{"formula": "amorphous-phase Ga2O3", "case": "Ga atom (neighbours O at 1.82, 1.85, 1.96 and 1.97 Å; nearest metal Ga at 3.14 Å; 3.32 Å from the defect) at an O vacancy (charge +2; the missing O was bonded to 3 Ga; nearest metals Ga at 1.6 Å, Ga at 2.5 Å, Ga at 2.7 Å, Ga at 3.2 Å and Ga at 3.3 Å)", "xc": "r2SCAN ΔSCF", "remark": "not checked against measurements; a learned potential made the glass; without the cell's charged background, about 0.2 eV higher per unit of positive charge", "Ga 2p core-level shift (CLS) from the mean Ga binding energy in the pristine film [eV]": 0.61}
{"formula": "amorphous-phase InGaZnO4", "case": "Ga atom (with a share of the trapped electrons; neighbours O at 1.89 and 1.95 Å; H at 1.62 Å; nearest metal In at 2.61 Å; 1.59 Å from the defect) at an O vacancy with one H 2.6 Å away (charge -1; as H on metal; the missing O was bonded to 1 In, 1 Ga and 1 Zn; the metals nearest to the vacant site are In at 1.5 Å, Ga at 1.6 Å, Ga at 2.6 Å, Ga at 3.5 Å and Ga at 3.6 Å)", "xc": "HSE06 ΔSCF on r2SCAN geometries", "remark": "not checked against measurements; a learned potential made the glass; the structure isn't a minimum in HSE06; metals trap two of the electrons, and in HSE06 such forms are almost never as stable as charge +1; without the cell's charged background, about 0.2 eV higher per unit of positive charge", "Ga 2p core-level shift (CLS) from the mean Ga binding energy in the pristine film [eV]": -0.58}
{"formula": "amorphous gallium-zinc oxide (1:2 Ga:Zn)", "case": "Ga atom (neighbours O at 1.83, 1.88 and 1.89 Å; H at 1.62 Å; nearest metal Zn at 2.82 Å; 1.62 Å from the defect) at an O vacancy holding one H (charge -1; as H on metal; the missing O was bonded to 1 Ga and 3 Zn; nearest metals Ga at 1.8 Å, Zn at 2.1 Å, Zn at 2.2 Å, Zn at 2.8 Å and Zn at 3.2 Å)", "xc": "LAK ΔSCF on r2SCAN geometries", "remark": "not checked against measurements; a learned potential made the glass; metals trap two of the electrons, and in HSE06 such forms are almost never as stable as charge +1; without the cell's charged background, about 0.2 eV higher per unit of positive charge", "Ga 2p core-level shift (CLS) from the mean Ga binding energy in the pristine film [eV]": 0.20}
{"formula": "amorphous gallium-zinc oxide (2:1 Ga:Zn)", "case": "Ga atom (with a share of the trapped electrons; neighbours O at 1.87, 1.90 and 1.93 Å; nearest metal Ga at 2.46 Å; 3.48 Å from the defect) at an O vacancy holding one H (charge -1; as H on metal; the missing O was bonded to 2 Ga and 1 Zn; nearest metals Ga at 1.6 Å, Zn at 1.8 Å, Ga at 3.1 Å, Zn at 3.4 Å and Ga at 3.5 Å)", "xc": "r2SCAN ΔSCF", "remark": "not checked against measurements; a learned potential made the glass; metals trap two of the electrons; without the cell's charged background, about 0.2 eV higher per unit of positive charge", "Ga 2p core-level shift (CLS) from the mean Ga binding energy in the pristine film [eV]": -0.70}